crystal & space group & expt. & theory & remark & formation energy per atom [eV per atom] \\
\hline
tetragonal Nb$_{3}$P$_{2}$ & #127 & - & r2SCAN+SOC & - & -0.84 \\
orthorhombic Ag$_{12}$Ga$_{3}$Au & #42 & - & AM05 & doubtful: it includes the strain energy of another functional's geometry & -0.05 \\
Nb4W3Mo2 & P-3m1 & - & HSE06 & - & -0.10 \\
rhombohedral CsNaInBi & #160 & - & optB86b-vdW & doubtful: it includes the strain energy of another functional's geometry & -0.28 \\
hexagonal Ti$_{2}$GaSi & #194 & - & GGA-PBEsol & - & -0.34 \\
orthorhombic La$_{2}$OsFeSi$_{4}$ & #38 & - & N12 & - & -0.87 \\
tetragonal LaNd$_{2}$SnO & #123 & - & GGA-PBEsol & - & -1.67 \\
BaSrCeFeO6 & F-43m & - & TM & - & -2.67 \\
rhombohedral CaZrO$_{3}$ & #167 & CaZrO3 (Pnma): formation enthalpy = -1765.2 kJ/mol, or -3.6591 eV/atom (298 K) & HSE06 & - & -3.44 \\
HfTaO4 & P4/nmm & - & WC & doubtful: it includes the strain energy of another functional's geometry & -3.08 \\
tetragonal NiCo$_{3}$Ag$_{3}$Cu & #115 & - & GGA-PBEsol & - & 0.35 \\
Nb2Co3Cu & R-3m & - & r²SCAN & - & 0.06 \\
rhombohedral CoCu$_{6}$ & #166 & - & vdW-DF2 & doubtful: it includes the strain energy of another functional's geometry & 0.15 \\
Zr2Pt3S3Se7 & P3m1 & - & rev-vdW-DF2 & - & -0.82 \\
La2Mn3ZnSi4 & P-4m2 & - & r²SCAN & doubtful: it includes the strain energy of another functional's geometry & -0.55 \\
orthorhombic In$_{7}$N$_{2}$PAs$_{4}$ & #44 & - & PBEsol+D3(BJ) & doubtful: it includes the strain energy of another functional's geometry & -0.03 \\
tetragonal ZrVNbSb & #139 & - & HSE06 & - & -0.22 \\
Ba2Cu2Cd2S5 & C2/m & - & GAM & - & -0.85 \\
tetragonal WCo$_{2}$Ni & #119 & - & GGA-PBEsol & - & -0.06 \\
tetragonal Cu$_{2}$GeAs$_{2}$ & #122 & - & OFR2 & doubtful: it includes the strain energy of another functional's geometry & 0.12 \\
orthorhombic Ti$_{2}$CrPt & #40 & - & r2SCAN+rVV10 & not the ground state; doubtful & -0.54 \\
monoclinic CrWP$_{8}$ & #5 & - & LDA & doubtful: it includes the strain energy of another functional's geometry & -0.34 \\
tetragonal TaCoRh$_{6}$ & #123 & - & r²SCAN & - & -0.28 \\
monoclinic Ba$_{2}$Hf$_{2}$ZrO$_{8}$ & #12 & - & r²SCAN & - & -3.65 \\